First-principles data

SnPbK2As2 (space group P3m1), (11-20) surface, 8.4 Å thick film by TM (remark: doubtful: it includes the strain energy of another functional's geometry) → surface energy 0.5 J/m²
ZnBa2NAs (space group P21/m), (010) surface, 8.3 Å thick film by PBEsol+D3(BJ) (remark: doubtful: it includes the strain energy of another functional's geometry) → surface energy 1.2 J/m²
TiMnPtAl (space group F-43m), (110) surface, 4.2 Å film by GGA-PBEsol (remark: doubtful) → surface energy 2.2 J/m²
ZnNiBe6 (space group R-3m), (11-20) surface, 9.2 Å thick film by SG4 (remark: doubtful: it includes the strain energy of another functional's geometry) → surface energy 2.0 J/m²
D019 Ir3W (space group P63/mmc), (0001) surface, 8.8 Å thick film by r²SCAN → surface energy 2.8 J/m²
Cu4Mg2Ca (space group I4/mmm), (100) surface, 9.9 Å thick film by LDA (remark: doubtful: it includes the strain energy of another functional's geometry) → surface energy 1.3 J/m²
MoW2Nb3 (space group P4mm), (110) surface, 9.0 Å thick film by PET-OMAD-S (machine-learned potential) → surface energy 2.8 J/m²
CrHfSi (space group Pnma), (010) surface, 3.4 Å thick film by MACE-MPA-0 (machine-learned potential) → surface energy 2.3 J/m²
CuBa2Ge2O7 (space group P-421m), (100) surface, 8.5 Å thick film by r2SCAN+rVV10 → surface energy 1.6 J/m²
Zn2ZrY (space group P4/mmm), (110) surface, 9.6 Å thick film by r²SCAN → surface energy 1.3 J/m²
In3AgAu2Ca3 (space group P-62m), (10-10) surface, 13.7 Å thick film by GGA-PBEsol → surface energy 1.0 J/m²
ZrSc5N6 (space group C2/m), (010) surface, 14.3 Å thick film by MACE-MPA-0 (machine-learned potential) → surface energy 2.5 J/m²
Al2Ni (space group I4/mmm), (100) surface, 10.0 Å thick film by r²SCAN → surface energy 1.7 J/m²
tetragonal MoO2, (101) surface, 7.8 Å thick film by r²SCAN (remark: doubtful) → surface energy 1.5 J/m²
Sr2Pd2Zn3 (space group C2/m), (010) surface, 10.3 Å film by GGA-PBEsol → surface energy 1.0 J/m²
ZnKSb (space group P63/mmc), (11-20) surface, 9.0 Å thick film by GAM (remark: doubtful: it includes the strain energy of another functional's geometry) → surface energy 0.3 J/m²